Simulation summary

Task: estimate the r²SCAN result for an O atom (bonded to 2 Ga and 1 Zn; 2.92 Å from the defect) at an O vacancy holding two H (charge 0; as two H on metals; the missing O was bonded to 2 Ga and 1 Zn; nearest metals Ga at 1.7 Å, Ga at 1.9 Å, Zn at 2.0 Å, Zn at 3.8 Å and In at 3.9 Å) in amorphous InGaZnO4 (remark: such values missed their lab check; a learned potential made the glass).
Answer: ¹⁷O quadrupole coupling C_Q (eQV_zz/h) 4.87 MHz and EFG asymmetry parameter η 0.37